calcium carbide (CaC2) [I4/mmm], at p = 6 GPa by DFT-PBEsol -> frequency of the lowest Γ-point optical mode (negative values denote imaginary frequencies) 284.2 cm⁻¹, orientationally averaged electronic relative permittivity ε_r,∞ 4.523, n_∞ (orientational average) 2.127; vs expt.: CaC2 (I4/mmm) at ambient pressure: refractive index 1.75